Computed values

| formula | symmetry | system | method | result |
|---|---|---|---|---|
| In2SeS2 | R-3m | - | HSE06 hybrid DFT | HSE06 minimum same-k energy spacing from the lowest conduction band to the next near the conduction band minimum (up to 5 eV) 2.96 eV; limited electron density-of-states effective mass (HSE06) 0.57 mₑ |
| LiCu$_2$Si$_3$P$_3$S$_3$ | P31m | carriers: electrons | HSE06 hybrid DFT | HSE06 minimum same-k energy spacing from the lowest conduction band to the next near the conduction band minimum (up to 5 eV) 0.40 eV |
| rhombohedral bismuth telluride | - | - | HSE06 hybrid DFT | HSE06 minimum same-k energy spacing from the lowest conduction band to the next near the conduction band minimum (up to 5 eV) 0.72 eV |
| RbNaNb$_2$Se$_4$ | R3m | - | HSE06 hybrid DFT | HSE06 minimum same-k energy spacing from the lowest conduction band to the next near the conduction band minimum (up to 5 eV) 0.03 eV; limited electron density-of-states effective mass (HSE06) 1.51 mₑ |
| HfSnGeS4 | Pnma | carriers: electrons | HSE06 hybrid DFT | HSE06 minimum same-k energy spacing from the lowest conduction band to the next near the conduction band minimum (up to 5 eV) 0.00 eV; limited electron density-of-states effective mass (HSE06) 0.93 mₑ |
| HfSn$_2$S$_4$ | Pnma | carriers: electrons | HSE06 hybrid DFT | HSE06 minimum same-k energy spacing from the lowest conduction band to the next near the conduction band minimum (up to 5 eV) 0.00 eV |
| HgGa$_2$Si$_4$Se$_2$ | P6$_3$/mmc | carriers: electrons | HSE06 hybrid DFT | HSE06 minimum same-k energy spacing from the lowest conduction band to the next near the conduction band minimum (up to 5 eV) 0.00 eV; limited electron density-of-states effective mass (HSE06) 1.30 mₑ |
| GaAlSi2As2 | P63mc, no. 186 | - | HSE06 hybrid DFT | HSE06 minimum same-k energy spacing from the lowest conduction band to the next near the conduction band minimum (up to 5 eV) 0.00 eV; limited electron density-of-states effective mass (HSE06) 2.15 mₑ |
| β-gallium oxyhydroxide | - | - | HSE06 hybrid DFT | HSE06 minimum same-k energy spacing from the lowest conduction band to the next near the conduction band minimum (up to 5 eV) 4.50 eV |
| NaLiCa$_4$Sb$_2$O$_2$ | P4/mmm | - | HSE06 hybrid DFT | HSE06 minimum same-k energy spacing from the lowest conduction band to the next near the conduction band minimum (up to 5 eV) 1.25 eV; average effective mass of the heavier carrier (HSE06) 0.21 mₑ |
| InSiPS | Pmn2$_1$ | - | HSE06 hybrid DFT | HSE06 minimum same-k energy spacing from the lowest conduction band to the next near the conduction band minimum (up to 5 eV) 0.38 eV; limited electron density-of-states effective mass (HSE06) 0.54 mₑ |
| arsenolite (tetraarsenic hexoxide) | - | - | HSE06 hybrid DFT | HSE06 minimum same-k energy spacing from the lowest conduction band to the next near the conduction band minimum (up to 5 eV) 0.00 eV |